Calculations on the recoil ejection of GeHSiF3 from the surface of Si₀.₅Ge₀.₅(100)-(2×1):H surface (initially one H per dimer atom) with HF added at a coverage of 3.3 nm⁻² (single trajectory, recoil energy 6.279 eV, whole GeHSiF₃ group kicked along the outward surface normal, 2 Ge–Ge bonds to the surface, group's Ge atom 3.13 Å below the topmost atom, 1.22 nm² cell, 0 K) with r²SCAN molecular dynamics yield a net rise of the GeHSiF₃ over the first 19.3 fs of 0.520 Å, a net rise of the GeHSiF₃ over the first 40.3 fs of 1.03 Å, a net rise of the GeHSiF₃ over the first 64.3 fs of 1.51 Å, a net rise of the GeHSiF₃ over the first 95.8 fs of 2.00 Å, a net rise of the GeHSiF₃ over the first 143.8 fs of 2.50 Å and a net rise of the GeHSiF₃ over the first 224.8 fs of 3.01 Å.